cubic metallic rhodium (Rh) [Fm-3m], cleavage through a sheet of V on Rh sites in the (111) plane, 1 V per 4 primitive in-plane unit cells (planar density 4.0 × 10¹⁴ cm⁻²), electrically neutral cell, fracture plane between layers initially 2.19 Å apart by RPBE on rescaled r2SCAN geometries (remark: not checked against measurements; may be of another magnetic state) → change in the rigid work of separation per V atom (from the pure crystal's) 0.62 eV, peak traction (in rigid separation, estimated at r2SCAN's peak opening) 31.4 GPa, relative change in the peak traction (from the pure crystal's, estimated at r2SCAN's peak opening) 5.3 %